Calculated properties

Within r2SCAN with hybrid band edges, the a-Ho0.6Si0.4O1.7/4H-SiC interface (remark: a learned potential made the glass; this method failed a lab check: barrier for electrons; 4f levels left out) is found to have a conduction-edge offset (Ho0.6Si0.4O1.7 relative to 4H-SiC) of 1.22 eV.